Simulation summary

With r2SCAN ΔSCF on r2SCAN+rVV10 geometries, we obtain for a surface Pd atom (bonded to 9 Pd, and to C of the adsorbate; 0.2 Å above the adsorbate-free surface's top heavy atom; one of 2 alike) beside reacted GaMe3 (split into CH3Ga (on Pd) and 2 × CH3 (on Pd)) on bare Pd(111) (coverage 0.95 per nm²) (remark: its lab check passed, but had no case like this; other products may be lower) a BE(Pd 3d5/2) relative to the Fermi edge with single-line experimental calibration of 335.90 eV, a Pd 3d5/2 binding energy shift relative to the substrate peak of 0.81 eV, an initial-state component of the Pd 3d5/2 binding energy shift with respect to the substrate line of 0.31 eV and a Pd 3d5/2 core-level shift from the substrate line (final-state part only) of 0.50 eV.